LaEuI<sub>4</sub> [C2/c, no. 15], Cl incorporated on the I sublattice (site 2 of 2), sublattice concentration 1/16; DFT (PBEsol); substitution energy E<sub>sub</sub> -0.76 eV
MnMg<sub>2</sub>O<sub>3</sub> [C2/m, no. 12], In incorporated on the Mg sublattice, sublattice concentration 1/8; AM05 (remark: doubtful: it includes the strain energy of another functional's geometry); substitution energy E<sub>sub</sub> 4.65 eV
Mg<sub>2</sub>GeSiN<sub>4</sub> [Pmn2<sub>1</sub>, no. 31], Bi incorporated on the Si sublattice, sublattice concentration 1/4; BEEF-vdW; substitution energy E<sub>sub</sub> 6.08 eV
orthorhombic SiSe<sub>2</sub> [Ibam, no. 72], Pt incorporated on the Si sublattice, sublattice concentration 1/12; r2SCAN+D3(BJ); substitution energy E<sub>sub</sub> 2.38 eV
CuAu<sub>3</sub> [Pm-3m, no. 221], Ta incorporated on the Au sublattice, sublattice concentration 1/24; PET-MAD-S 1.6 (machine-learned potential); substitution energy E<sub>sub</sub> 0.45 eV
trigonal NbLiO<sub>3</sub>, Se incorporated on the Nb sublattice, sublattice concentration 1/8; r2SCAN+D3(BJ) (remark: doubtful: it includes the strain energy of another functional's geometry); substitution energy E<sub>sub</sub> 9.02 eV
Co<sub>3</sub>Ru<sub>3</sub>WTi [P-4m2, no. 115], Zr incorporated on the Ti sublattice, sublattice concentration 1/4; r2SCAN meta-GGA; substitution energy E<sub>sub</sub> 0.38 eV
chalcopyrite GaCuTe<sub>2</sub> [I-42d, no. 122], Sn incorporated on the Te sublattice, sublattice concentration 1/16; DFT-LDA (remark: doubtful: it includes the strain energy of another functional's geometry); substitution energy E<sub>sub</sub> 1.35 eV